amorphous SiO2 with 4.1 Si-CH3 per nm², band of the antisymmetric Si-C stretch of CH3 bonded to Si (mixed with the rock of CH3 bonded to Si; motion of the slab's own bonds; one mode per cell), 1.5 nm² cell by rev-vdW-DF2 (remark: not checked against measurements; one small patch, and a learned potential made the glass) => absolute IR intensity A per cell (E-field perpendicular to the surface) 10 km/mol